YScIn2N4 [Pmmm], +3% uniaxial strain along [001], other dimensions held | DFT (PBEsol) (remark: without LO-TO splitting) | maximum zone-center phonon frequency (no LO-TO splitting) 533 cm^-1